First-principles data

| formula | space group | method | result |
|---|---|---|---|
| In2GaCrO6 | R3 | HSE06 hybrid DFT | largest sphere-integrated Cr moment magnitude 2.47 μB |
| ordered Cs1.5Rb0.5MgCl4 | P-3m1 | r2SCAN+rVV10 shifted to the HSE06 gap | direct absorption onset at α = 1 μm⁻¹ 6.39 eV; theoretical absorption onset energy minus bandgap 0.09 eV; direct absorption onset at α = 10 μm⁻¹ 7.49 eV; α at 589 nm (direct transitions only) 0.00 per μm; ideal solar cell efficiency for a 0.5 μm thick absorber with direct absorption only 0.0 % |
| YbIn2S4 | Cccm | r2SCAN meta-GGA | 3p-projected electron count per S site in the occupied bands 4.7; centroid of the occupied S 3p PDOS (E_VBM = 0) -4.30 eV |
| La2C2Cl | C2/c | r2SCAN meta-GGA | ε_2 at 0.5 eV excluding the intraband (Drude) term 7.0; ε_2 at 0.75 eV excluding the intraband (Drude) term 2.5; ε_2 at 1 eV excluding the intraband (Drude) term 3.6; ε_2 at 1.25 eV excluding the intraband (Drude) term 14; ε_2 at 1.5 eV excluding the intraband (Drude) term 18; ε_2 at 2 eV excluding the intraband (Drude) term 9.1 |